DFT results

[DFT (PBEsol)] Ti2Ni3Cu3 [R32]: elastic constant C33 = 266.9 GPa, elastic constant C44 = 67.60 GPa, Poisson's ratio (Hill average) = 0.355, longitudinal speed of sound in a polycrystal = 5.716 km/s, transverse speed of sound in a polycrystal = 2.713 km/s, elastic Debye temperature = 396.5 K
[DFT (PBEsol)] Ga₂In₂PSb₃ [#166]: elastic constant C33 = 89.49 GPa, elastic constant C44 = 32.58 GPa, Poisson's ratio (Hill average) = 0.324, longitudinal speed of sound in a polycrystal = 3.820 km/s, transverse speed of sound in a polycrystal = 1.949 km/s, elastic Debye temperature = 227.0 K
[DFT (PBEsol)] Sc6AlN7 [R-3m]: elastic constant C33 = 456.3 GPa, elastic constant C44 = 154.0 GPa, Poisson's ratio (Hill average) = 0.205
[DFT (PBEsol)] YScAg4 [P4/mmm]: elastic constant C33 = 162.4 GPa, elastic constant C44 = 47.01 GPa, Poisson's ratio (Hill average) = 0.315
[DFT (PBEsol)] In₂TaTi₃ [#164]: elastic constant C33 = 237.2 GPa, elastic constant C44 = 61.06 GPa, Poisson's ratio (Hill average) = 0.319, longitudinal speed of sound in a polycrystal = 4.840 km/s, transverse speed of sound in a polycrystal = 2.493 km/s, elastic Debye temperature = 318.4 K
[DFT (PBEsol)] ScZr₈ [#191]: elastic constant C33 = 208.5 GPa, elastic constant C44 = 38.62 GPa, Poisson's ratio (Hill average) = 0.272, longitudinal speed of sound in a polycrystal = 5.083 km/s, transverse speed of sound in a polycrystal = 2.843 km/s, elastic Debye temperature = 335.4 K
[DFT (r2SCAN)] Sb₂VZr₆ [#189]: elastic constant C33 = 142.1 GPa, elastic constant C44 = 73.95 GPa, Poisson's ratio (Hill average) = 0.342, longitudinal speed of sound in a polycrystal = 4.800 km/s, transverse speed of sound in a polycrystal = 2.352 km/s, elastic Debye temperature = 281.3 K
[DFT (PBEsol)] AsCaIn [#129]: elastic constant C33 = 73.43 GPa, elastic constant C44 = 15.72 GPa, Poisson's ratio (Hill average) = 0.281, longitudinal speed of sound in a polycrystal = 3.736 km/s, transverse speed of sound in a polycrystal = 2.062 km/s, elastic Debye temperature = 230.2 K